Calculated properties

Task: estimate the transition-state theory on HSE06-D3(BJ)//r²SCAN+rVV10 result for the reaction O-H* + Hf(NEtMe)4 → O-Hf(NEtMe)3* + HNEtMe (Hf(NEtMe)4 = tetrakis(ethylmethylamido)hafnium) at a full inhibitor layer of trimethoxy(propyl)silane (bound by Si(nPr)(OMe)3 + H* → SiC5H13O2* + CH4O; 2.5 per nm²) on amorphous HfO2 with 6.7×10¹⁴ OH/cm² (10 Pa gas pressure, 1.19 nm² cell) (remark: not checked against measurements; from a constrained structure, not a true saddle; one patch of a glass that a learned potential made; with estimated vibrations).
Answer: log10 of the forward rate constant from the adsorbed state (s⁻¹) at 250 °C -29.4

Task: estimate the transition-state theory on rev-vdW-DF2//r²SCAN+rVV10 result for the reaction [C6H17N2Si]* + Hf(NEtMe)4 → NEtMe* + [C6H17N2Si]Hf(NEtMe)3* (Hf(NEtMe)4 = tetrakis(ethylmethylamido)hafnium) at a full inhibitor layer of bis(dimethylamino)dimethylsilane (bound by SiMe2(NMe2)2 → SiC6H17N2* + ½ H2; 1.9 per nm²) on clean (0001) facet of Ru (10 Pa gas pressure, 1.57 nm² cell) (remark: not checked against measurements; from a constrained structure, not a true saddle; with estimated vibrations).
Answer: log10 of the forward rate constant from the adsorbed state (s⁻¹) at 250 °C -21.2

Q: What does transition-state theory on optB88-vdW//r²SCAN+rVV10 give for the reaction O-[C4H12NSi]* + Hf(NMe2)4 → O-Hf(NMe2)3* + [C4H12NSi]NMe2 (Hf(NMe2)4 = tetrakis(dimethylamido)hafnium) at a full inhibitor layer of bis(dimethylamino)dimethylsilane (bound by SiMe2(NMe2)2 + H* → SiC4H12N* + C2H7N; 1.8 per nm²), less one molecule per cell, on amorphous Al2O3 with 7.2×10¹⁴ OH/cm² (10 Pa gas pressure, 1.11 nm² cell) (remark: not checked against measurements; crowded by its periodic images; from a constrained structure, not a true saddle; one patch of a glass that a learned potential made; the slab has a lower form; with estimated vibrations)?
A: The log10 of the forward rate constant from the adsorbed state (s⁻¹) at 250 °C is -3.0.

Task: estimate the transition-state theory on optB88-vdW//r²SCAN+rVV10 result for the reaction Hf(NMe2)4 → Hf(NMe2)3* + NMe2* (Hf(NMe2)4 = tetrakis(dimethylamido)hafnium) at a full inhibitor layer of 1,3-diisopropylimidazol-2-ylidene (bound by IiPr → C9H15N2* + ½ H2; 1.3 per nm²) on clean (110) facet of W (10 Pa gas pressure, 1.48 nm² cell) (remark: not checked against measurements; from a constrained structure, not a true saddle; the top may be a constrained point on the way into the layer; with estimated vibrations).
Answer: log10 of the forward rate constant from the adsorbed state (s⁻¹) at 250 °C -1.7

Q: What does transition-state theory on HSE06-D3(BJ)//r²SCAN+rVV10 give for the reaction Mo(CO)6 → Mo(CO)5* + CO at a full inhibitor layer of CF3COOH (bound by CF3COOH + OH* → C2O2F3* + H2O; 3.4 per nm²) on amorphous SiO2 with 4.1 OH per nm² (1.45 nm² cell, gas at 10 Pa) (remark: not checked against measurements; an unconfirmed saddle; one patch of a glass that a learned potential made; the slab has a lower form; with estimated vibrations)?
A: The log10 of the forward rate constant from the adsorbed state (s⁻¹) at 250 °C is -4.7.

Task: estimate the transition-state theory on optB88-vdW//r²SCAN+rVV10 result for the reaction [C2H3O2]* + HfCpCl3 → Cl* + [C2H3O2]Hf(C5H5)Cl2 (HfCpCl3 = trichloro(cyclopentadienyl)hafnium) at a full inhibitor layer of acetic acid (bound by AcOH + NH2* → C2H3O2* + NH3; 4.3 per nm²), less one molecule per cell, on a-Si3N4 with 4.3 NH2/nm² and 4.3 NH/nm² (10 Pa gas pressure, 1.16 nm² cell) (remark: not checked against measurements; its edge-sharing tetrahedra may be unusually reactive; one patch of a glass that a learned potential made; the slab has a lower form; with estimated vibrations).
Answer: log10 of the forward rate constant from the adsorbed state (s⁻¹) at 250 °C -6.4

Task: estimate the transition-state theory on optB88-vdW//r²SCAN+rVV10 result for the reaction O-H* + MoCl5 → O-MoCl4* + HCl at a full inhibitor layer of butylphosphonic acid (bound by BuPO3H2 + OH* → PC4H10O3* + H2O; 1.4 per nm²) on amorphous WO3 with an OH density of 4.1 nm⁻², as a model of native W oxide (10 Pa gas pressure, 1.46 nm² cell) (remark: not checked against measurements; from a constrained structure, not a true saddle; one patch of a glass that a learned potential made; the products lie above the transition state; with estimated vibrations).
Answer: log10 of the forward rate constant from the adsorbed state (s⁻¹) at 400 °C 6.4